{"formula": "Ca3Re2O7", "sg": "I4/mmm, No. 139", "xc": "PET-MAD-S 1.6 (machine-learned potential)", "G_VRH [GPa]": 33.02, "aggregate Young's modulus Y (VRH) [GPa]": 93.07, "C11 [GPa]": 282.9, "C12 [GPa]": 123.4, "C13 [GPa]": 127.0, "C33 [GPa]": 224.3}
{"formula": "C14H8S2", "sg": "P21/c, No. 14", "case": "at 8 GPa", "xc": "SCC-DFTB+LJ (tight binding)", "theoretical lowest direct bandgap [eV]": 2.333}
{"formula": "Nb5Ru", "sg": "Cmmm, No. 65", "xc": "SevenNet-l3i5 (machine-learned potential)", "softest optical mode frequency at q = 0 (negative if unstable) [1/cm]": 83.20}
{"formula": "BeCu2GeS4", "sg": "I-4, No. 82", "xc": "PET-OMAD-S+D3(BJ) (machine-learned potential)", "incompressibility [GPa]": 95}
{"formula": "C4H10F4GeS2", "sg": "P21/c, No. 14", "case": "at 4.5 GPa", "xc": "r²SCAN+D3(BJ)", "theoretical lowest direct bandgap [eV]": 5.089}
{"formula": "LaPtPb2Si", "sg": "I4mm, No. 107", "case": "+1.2% uniaxial strain along [110]", "xc": "PET-OMAD-S (machine-learned potential)", "total energy per atom referenced to zero strain [meV per atom]": 0.747, "longitudinal stress in uniaxial tension (+) or compression (−) [GPa]": 0.732}
{"formula": "Pd3Cd4", "sg": "Immm, No. 71", "xc": "MACE-MPA-0 (machine-learned potential)", "incompressibility [GPa]": 84}
{"formula": "Fe7Co2Al3", "sg": "Immm, No. 71", "case": "Immm order with 67% unlike pairs", "xc": "PBEsol+SOC", "average DOS within approximately ±0.4 eV of the Fermi level [states/eV per atom]": 0.997, "largest on-site spin moment [μ_B]": 2.371, "maximum magnitude of the site-projected orbital moment [μ_B]": 0.074}